Simulation summary

1. (100) weberite Pb₂Sb₂O₇ surface [Ima2]: DFT (r2SCAN) surface energy 0.99 J/m²